Task: estimate the RPA@r²SCAN result for PtAg$_5$ (space group P-62m) (remark: doubtful: it includes the strain energy of another functional's geometry).
Answer: ΔE$_f$ 0.00 eV atom⁻¹

Task: estimate the PET-OMat-S (machine-learned potential) result for Mn$_2$Fe$_4$CoNi$_5$ (space group Pmm2).
Answer: ΔE$_f$ -0.02 eV atom⁻¹

Q: What does N12 give for BaCF (space group C2/m)?
A: The atomic volume is 21.0 Å³ per atom.

Task: estimate the DFT-r2SCAN result for TiNbRu3Al3 (space group Pmm2).
Answer: ΔE$_f$ -0.45 eV atom⁻¹

Q: What does DFT-HSE06 give for MoWCoNi$_2$Si$_4$ (space group C2)?
A: The calculated E$_g$ is 0.00 eV.

Q: What does DFT-PBEsol give for CaSbO$_3$ (space group C2/m)?
A: The minimum optical phonon frequency ω$_{min}$ at the Γ point (imaginary modes negative) is 16.12 cm⁻¹, the ⟨ε$_∞$⟩ is 5.993 and the long-wavelength refractive index n$_∞$ averaged over polarisation directions is 2.448.

Q: What does DFT-HSE06 give for TaNb$_6$WC$_4$ (space group P3m1) (+1% biaxial strain parallel to (0001))?
A: The calculated E$_g$ is 0.00 eV.

Task: estimate the GLLB-SC result for Li$_7$TaO$_6$ (space group R3) (+1% biaxial strain parallel to (10-10)) (remark: doubtful).
Answer: electron band mass 3.78 m_e